{"compound": "CaLiSb", "space_group": "P4/nmm", "method": "r2SCAN", "density [g/cm³]": 3.715, "mean distance to the nearest neighbour [Å]": 2.967, "lattice constant a [Å]": 4.531, "lattice constant c [Å]": 7.348, "mean distance from the Ca site to its 10 nearest neighbours [Å]": 3.364}
{"compound": "Na2K2SiO4", "space_group": "C2/m", "method": "HSE06", "density [g/cm³]": 2.934, "mean distance to the nearest neighbour [Å]": 2.052, "lattice constant a [Å]": 12.12, "lattice constant b [Å]": 3.140, "lattice constant c [Å]": 8.290, "β of the conventional cell [°]": 129.1}
{"compound": "germanium phosphide (GeP)", "space_group": "R-3m", "method": "r²SCAN+D3(BJ)", "density [g/cm³]": 3.981, "mean distance to the nearest neighbour [Å]": 2.334, "lattice constant a [Å]": 3.619, "lattice constant c [Å]": 22.86, "mean distance from the Ge site to its 4 nearest neighbours [Å]": 2.361, "observed": "GeP (tetragonal high-pressure phase (distorted NaCl), quenched, I4mm): density = 4.9 g/cm³ (X-ray density)"}
{"compound": "RhZrLu2", "space_group": "P4/mmm", "method": "r2SCAN", "density [g/cm³]": 10.15, "mean distance to the nearest neighbour [Å]": 2.988, "lattice constant a [Å]": 3.373, "lattice constant c [Å]": 7.823, "mean distance from the Lu site to its 13 nearest neighbours [Å]": 3.192}
{"compound": "Hg3MgSe3Te", "space_group": "Pmm2", "method": "r2SCAN", "density [g/cm³]": 6.830, "mean distance to the nearest neighbour [Å]": 2.668, "lattice constant a [Å]": 4.424, "lattice constant b [Å]": 4.432, "lattice constant c [Å]": 12.28, "mean distance from the Hg site to its 4 nearest neighbours [Å]": 2.732}
{"compound": "Ga3AgRh2", "space_group": "P4/mmm", "method": "r2SCAN", "density [g/cm³]": 9.864, "mean distance to the nearest neighbour [Å]": 2.634, "lattice constant a [Å]": 2.992, "lattice constant c [Å]": 9.831, "mean distance from the Ga site to its 14 nearest neighbours [Å]": 2.854}
{"compound": "Au3Pd2", "space_group": "I4/mmm", "method": "r2SCAN", "density [g/cm³]": 16.26, "mean distance to the nearest neighbour [Å]": 2.824, "lattice constant a [Å]": 2.866, "lattice constant c [Å]": 19.98, "mean distance from the Pd site to its 12 nearest neighbours [Å]": 2.840}
{"compound": "Nb2SrBaO6", "space_group": "Fm-3m", "method": "r2SCAN", "density [g/cm³]": 6.243, "mean distance to the nearest neighbour [Å]": 2.203, "lattice constant a [Å]": 8.139, "mean distance from Ba to its 12 nearest neighbours [Å]": 2.878, "mean distance from Sr to its 12 nearest neighbours [Å]": 2.878}
{"compound": "Sc2Hg2Cu2TeS5", "space_group": "P1", "method": "r2SCAN", "density [g/cm³]": 5.255, "mean distance to the nearest neighbour [Å]": 2.392, "lattice constant a [Å]": 6.982, "lattice constant b [Å]": 6.984, "lattice constant c [Å]": 7.095, "mean distance from the Sc site to its 4 nearest neighbours [Å]": 2.503}
{"compound": "ReMn2CrTa2", "space_group": "C2/m", "method": "r2SCAN", "remark": "doubtful", "density [g/cm³]": 13.57, "mean distance to the nearest neighbour [Å]": 2.588, "lattice constant a [Å]": 8.429, "lattice constant b [Å]": 5.013, "lattice constant c [Å]": 4.914, "β of the conventional cell [°]": 123.2}
{"compound": "Zn2MgTe3", "space_group": "Cmc2_1", "method": "PBEsol", "density [g/cm³]": 5.009, "mean distance to the nearest neighbour [Å]": 2.657, "lattice constant a [Å]": 13.14, "lattice constant b [Å]": 7.581, "lattice constant c [Å]": 7.161, "mean distance from Zn to its 4 nearest neighbours [Å]": 2.633}
{"compound": "ZrSSe", "space_group": "R-3m", "method": "r²SCAN+D3(BJ)", "density [g/cm³]": 4.579, "mean distance to the nearest neighbour [Å]": 2.604, "lattice constant a [Å]": 3.728, "lattice constant c [Å]": 36.55, "mean distance from the Zr site to its 6 nearest neighbours [Å]": 2.626}
{"compound": "V3HfN4", "space_group": "Pmm2", "method": "r2SCAN", "density [g/cm³]": 8.644, "mean distance to the nearest neighbour [Å]": 2.070, "lattice constant a [Å]": 2.868, "lattice constant b [Å]": 5.250, "lattice constant c [Å]": 4.942, "mean distance from the V site to its 6 nearest neighbours [Å]": 2.089}
{"compound": "PbCaKRbO4", "space_group": "P2/m", "method": "r2SCAN", "density [g/cm³]": 5.508, "mean distance to the nearest neighbour [Å]": 2.379, "lattice constant a [Å]": 5.940, "lattice constant b [Å]": 3.482, "lattice constant c [Å]": 6.697, "β of the conventional cell [°]": 108.4}
{"compound": "La2SrTe2F4", "space_group": "I4/mmm", "method": "r2SCAN", "density [g/cm³]": 6.046, "mean distance to the nearest neighbour [Å]": 2.715, "lattice constant a [Å]": 4.244, "lattice constant c [Å]": 21.25, "mean distance from the Te site to its 13 nearest neighbours [Å]": 3.502}
{"compound": "Ag3LiY2Ba2", "space_group": "I4mm", "method": "r2SCAN", "density [g/cm³]": 5.612, "mean distance to the nearest neighbour [Å]": 3.189, "lattice constant a [Å]": 5.418, "lattice constant c [Å]": 15.79, "mean distance from Ag to its 5 nearest neighbours [Å]": 3.096, "mean distance from Li to its 5 nearest neighbours [Å]": 3.177}
{"compound": "InAg2Hf", "space_group": "P2/m", "method": "PBEsol", "density [g/cm³]": 10.98, "mean distance to the nearest neighbour [Å]": 2.781, "lattice constant a [Å]": 2.915, "lattice constant b [Å]": 4.683, "lattice constant c [Å]": 5.651, "β of the conventional cell [°]": 94.22}
{"compound": "La2CSe", "space_group": "P6_3/mmc", "method": "r2SCAN", "density [g/cm³]": 6.106, "mean distance to the nearest neighbour [Å]": 2.844, "lattice constant a [Å]": 4.031, "lattice constant c [Å]": 14.26, "mean distance from the La site to its 3 nearest neighbours [Å]": 2.747}
{"compound": "Cd3CaO4", "space_group": "Pm-3m", "method": "r2SCAN", "density [g/cm³]": 6.952, "mean distance to the nearest neighbour [Å]": 2.362, "lattice constant a [Å]": 4.724, "mean distance from the Ca site to its 6 nearest neighbours [Å]": 2.362}
{"compound": "VW2C2Si", "space_group": "Amm2", "method": "r2SCAN", "density [g/cm³]": 11.01, "mean distance to the nearest neighbour [Å]": 2.208, "lattice constant a [Å]": 2.811, "lattice constant b [Å]": 2.899, "lattice constant c [Å]": 17.42, "mean distance from the V site to its 2 nearest neighbours [Å]": 2.063}
{"compound": "ordered Hg0.5Zn0.5Se", "space_group": "Pmc2_1", "method": "HSE06", "density [g/cm³]": 6.735, "mean distance to the nearest neighbour [Å]": 2.521, "lattice constant a [Å]": 4.174, "lattice constant b [Å]": 7.277, "lattice constant c [Å]": 6.882, "mean distance from the Hg site to its 4 nearest neighbours [Å]": 2.664}
{"compound": "CaLuS2", "space_group": "P63/mmc", "method": "r2SCAN", "density [g/cm³]": 5.500, "mean distance to the nearest neighbour [Å]": 2.730, "lattice constant a [Å]": 3.846, "lattice constant c [Å]": 13.16, "mean distance from the Lu site to its 6 nearest neighbours [Å]": 2.696}
{"compound": "AlIn2P2As", "space_group": "I-4m2", "method": "r2SCAN", "density [g/cm³]": 4.421, "mean distance to the nearest neighbour [Å]": 2.490, "lattice constant a [Å]": 4.111, "lattice constant c [Å]": 17.49, "mean distance from the In site to its 4 nearest neighbours [Å]": 2.580}
{"compound": "Al3Ga4N7", "space_group": "R3m", "method": "PBEsol", "density [g/cm³]": 6.090, "mean distance to the nearest neighbour [Å]": 2.064, "lattice constant a [Å]": 2.932, "lattice constant c [Å]": 50.32, "mean distance from the Ga site to its 6 nearest neighbours [Å]": 2.095}
{"compound": "Zn3Mg2Se3S2", "space_group": "Cm", "method": "r2SCAN", "density [g/cm³]": 3.989, "mean distance to the nearest neighbour [Å]": 2.410, "lattice constant a [Å]": 13.28, "lattice constant b [Å]": 4.002, "lattice constant c [Å]": 9.811, "β of the conventional cell [°]": 119.3}
{"compound": "Al3InP3As", "space_group": "P3m1", "method": "r2SCAN", "density [g/cm³]": 3.375, "mean distance to the nearest neighbour [Å]": 2.407, "lattice constant a [Å]": 3.972, "lattice constant c [Å]": 13.09, "mean distance from the As site to its 4 nearest neighbours [Å]": 2.448}
{"compound": "Al3Rh2Ta", "space_group": "P4mm", "method": "r2SCAN", "density [g/cm³]": 8.932, "mean distance to the nearest neighbour [Å]": 2.566, "lattice constant a [Å]": 2.986, "lattice constant c [Å]": 9.752, "mean distance from the Rh site to its 12 nearest neighbours [Å]": 2.742}
{"compound": "InScMg2", "space_group": "P4/mmm", "method": "r2SCAN", "density [g/cm³]": 3.937, "mean distance to the nearest neighbour [Å]": 3.086, "lattice constant a [Å]": 4.365, "lattice constant c [Å]": 4.613, "mean distance from the In site to its 12 nearest neighbours [Å]": 3.146}
{"compound": "Zr4N", "space_group": "Cmmm", "method": "r2SCAN", "density [g/cm³]": 6.420, "mean distance to the nearest neighbour [Å]": 2.251, "lattice constant a [Å]": 7.588, "lattice constant b [Å]": 7.788, "lattice constant c [Å]": 3.317, "mean distance from the Zr site to its first shell of neighbours [Å]": 2.256}
{"compound": "Mg4RbPAs2", "space_group": "P4/mmm", "method": "r2SCAN", "density [g/cm³]": 2.975, "mean distance to the nearest neighbour [Å]": 2.764, "lattice constant a [Å]": 4.407, "lattice constant c [Å]": 10.44, "mean distance from the Rb site to its 20 nearest neighbours [Å]": 4.104}
{"compound": "VMo3", "space_group": "Cmcm", "method": "PBEsol", "density [g/cm³]": 9.556, "mean distance to the nearest neighbour [Å]": 2.653, "lattice constant a [Å]": 8.704, "lattice constant b [Å]": 8.756, "lattice constant c [Å]": 3.090, "mean distance from the Mo site to its 14 nearest neighbours [Å]": 2.854}
{"compound": "Sn8CSi", "space_group": "I-4", "method": "r2SCAN", "density [g/cm³]": 5.695, "mean distance to the nearest neighbour [Å]": 2.415, "lattice constant a [Å]": 9.665, "lattice constant c [Å]": 6.180, "mean distance from the C site to its 4 nearest neighbours [Å]": 2.232}